AlNb4B (P4/mcc), (101)-oriented surface, film 7.7 angstroms in thickness / WC / computed band gap: 0.0 eV
RbSb2 (C2/m) / HSE06 / computed band gap: 0.9 eV
VNbO4 (P2/c), (001) surface, 7.5 Å film / HSE06 / computed band gap: 2.6 eV
AuKI4 (P2_1/c), (001)-oriented surface, film 20.3 angstroms in thickness / r²SCAN / computed band gap: 0.7 eV
Cd3Zn2Se2Te3 (Imm2), (100) surface, 6.5 Å film / HSE12s / computed band gap: 2.1 eV
AlRu2Ce2, (010) slab, thickness ~10 Å, La replacing the outermost Ce atoms / HSE06 / computed band gap: 0.0 eV
Ga3NbTi4 (I4/mcm), (100)-oriented surface, film 10.1 angstroms in thickness / HSE06 / computed band gap: 0.0 eV
RaI3Br (P1) / MS2 / computed band gap: 2.1 eV
Ni7Co4Fe (P-1) / HSE03 / computed band gap: 0.0 eV
Sc2N (P6_3mc), (11-20)-oriented surface, film 4.8 angstroms in thickness / r2SCAN+D3(BJ) / computed band gap: 0.0 eV
Al6Zn2Rh (P-62m), (10-10)-oriented surface, film 18.4 angstroms in thickness / LDA / computed band gap: 0.0 eV
TaNb2Co9, (0001) film, about 12 Å thick (on the ordered crystal's own axes), with Al for the outermost Co / PBEsol+DMFT / computed band gap: 0.0 eV